Simulation summary

RPBE-D3//r²SCAN+rVV10 run on CH4 adsorbed on α-cristobalite SiO2(101) with 4.9 F per nm², coverage 0.61 per nm², intact (remark: not checked against measurements) finished: adsorption energy (negative if bound) = -0.16 eV
rev-vdW-DF2 run on O2 adsorbed on bare TiN(111), ending in Ti, coverage 1.08 per nm², reacted: split into 2 × O (on Ti), 1 O-O bond opened (remark: the same calculation in r2SCAN+rVV10 missed its lab check) finished: reactive adsorption energy from the gas (negative if exothermic) = -11.37 eV
DFT-HSE06 run on interstitial O in a stack of amorphous Al2O3 between TaN(001) electrodes with 4.8 more O per nm², 3.3 Å inside the electrode from interface 1, 8.0×10¹³ per cm² (remark: one site in one model; not checked against measurements) finished: formation energy at the electrode's Fermi level (against O2 molecules) = -0.48 eV
DFT-HSE06 run on tellurantimony (antimony telluride), O substituting for Te, on the 6c site with 3 Sb neighbours at a mean 3.00 Å, with the pure elements as reservoirs (remark: an unsure finite-size correction; a lower state may be missing; not checked against measurements) finished: formation energy with Fermi level in mid gap = -0.73 eV, most stable charge with Fermi level in mid gap = 0.00 e, formation energy with Fermi level at valence band top (charge 0) = -0.73 eV
rev-vdW-DF2//r²SCAN+rVV10 run on clean Cu(111), SiH2I2 adsorbed, 0.88 nm² cell (remark: this method missed its lab check on desorption; the adsorbed molecule has a nearly broken bond) finished: molecular adsorption energy (negative if bound) = -2.02 eV
rev-vdW-DF2 run on splitting of chemisorbed N(CH3)2 into adsorbed CH3NCH2 and a hydrogen adatom on Si-terminated TaSi2(10-12) finished: C-H distance in the transition state (breaking bond) = 1.66 Å, magnitude of the transition state's imaginary frequency (rigid slab) = 875 cm-1, net Bader charge on the adsorbate in the transition state = -1.17 e, zero-point correction to the forward barrier = -0.23 eV
rev-vdW-DF2 run on reaction SiF2I(a) → SiF2(a) + I(a) on PtSi(011), Si termination, b < a < c axis convention (remark: not checked against measurements) finished: reaction energy (each species adsorbed separately) = -0.44 eV
HSE06 on r²SCAN geometries run on a-Ga2O3, O atom (neighbours Ga at 1.87 Å (which has 4 O), Ga at 1.89 Å (4 O), Ga at 1.90 Å (5 O); 2.65 Å from the defect) at an O vacancy (charge 0; the missing O was bonded to 3 Ga; nearest metals Ga at 1.5 Å, Ga at 1.6 Å, Ga at 2.5 Å, Ga at 3.3 Å and Ga at 3.3 Å) (remark: such values missed their lab check; a learned potential made the glass) finished: quadrupole coupling C_Q of ¹⁷O = 6.29 MHz, field-gradient asymmetry η = 0.70
ωB97M-V/SMD//B3LYP-D4 run on H3PO4-mediated Sc–O bond scission in the Sc2O3 model cluster Sc(OH)F(H2O)-OSc(OH)2(H2O) in water, 3 further explicit waters, etchant at 1 mol/L, a path on which the metal first binds the new group (remark: this method missed its lab check; rough, as its top isn't a saddle; the metal has fewer neighbors than in many solids, so may react far more easily than its film; the metal may hold too few waters; ωB97M-V's barriers on metals are below measured ones; forms with a further bridge, which can be much lower, were left out) finished: Gibbs energy barrier at 25 °C (largest rise from the reactants or any minimum reached first) = 34.9 kJ/mol, log10 of the Eyring rate per bond in s⁻¹ (25 °C, 1 mol/L of etchant) = 6.7
ωB97M-V/C-PCM//B3LYP-D4 run on aqueous-phase scission of the silicon–germanium bond in Si(GeH3)F2-GeH3 (a molecular model for SiGe) by the F⁻ ion, 3 further explicit waters, etchant at 1 mol/L, associative path (remark: this method missed its lab check; no saddle was found, so a constrained structure stands in for it) finished: Gibbs energy of the first transition state relative to the separated reactants (Si-F forms, 25 °C) = 39.3 kJ/mol
r²SCAN on r²SCAN+rVV10 geometries run on isolated slab with 12 metal-atom layers built from bulk ferroelectric Pca21 HfO2 in the (001) orientation, polar axis c, with 1 × (OH⁻ added on the positive face and H⁺ added on the negative face) per 26 Å² cell (remark: not checked against measurements; rough, as the bare film leaves this phase) finished: energy change from the bare film (per pair of charges put on the faces, taking up H2O, negative if favorable) = -1.174 eV
DFT-r2SCAN run on interstitial H at the (114)[1-10] symmetric tilt grain boundary in C11b WSi2, most stable interstitial site, one solute atom per 0.82 nm² (remark: not checked against measurements) finished: segregation energy from an interstitial site in bulk WSi2 (negative if bound) = -1.04 eV